Computed values

tetragonal HfNiPd in #129, (110) face, no spin; r²SCAN; surface energy γ 1.65 J m-2
cubic C15Mg6Ta10 in #229, (100) face; r²SCAN; surface energy γ 1.38 J m-2
triclinic Ag2AsCs4Te8V in #2, (001) face; r2SCAN+rVV10; surface energy γ 0.19 J m-2
Nb10ZnAl4 in P42/mnm, (101) surface; r²SCAN; surface energy γ 2.34 J m-2
trigonal As34Ga37 in #156, (10-12) face; r2SCAN+rVV10; surface energy γ 0.88 J m-2
B20 RuGe in P213, (100) surface; r²SCAN; surface energy γ 1.77 J m-2
rhombohedral AlCa2O6Sb in #148, (10-14) face; r²SCAN; surface energy γ 1.61 J m-2
orthorhombic Hf2N2Po in #71, (001) face; r²SCAN (remark: may be polar); surface energy γ 1.14 J m-2
CuIn23Sb8S48 in Pm, (100) surface; r²SCAN (remark: may be polar); surface energy γ 0.33 J m-2
orthorhombic Ir2Ru5V in #38, (001) face; r²SCAN; surface energy γ 3.03 J m-2
cubic AlCo2Mo in #225, (111) face; r²SCAN; surface energy γ 2.75 J m-2
rhombohedral LiN3Zr2 in #160, (11-20) face; r²SCAN; surface energy γ 2.14 J m-2
trigonal Na2SSe in #164, (0001) face; r2SCAN+rVV10; surface energy γ 0.46 J m-2
Sc5AgPb3 in P63/mcm, (11-22) surface; r²SCAN; surface energy γ 1.02 J m-2
orthorhombic FeNbSn in #62, (001) face; r²SCAN; surface energy γ 1.55 J m-2
triclinic Mo3Nb8O32Os in #1, (100) face; r²SCAN; surface energy γ 0.68 J m-2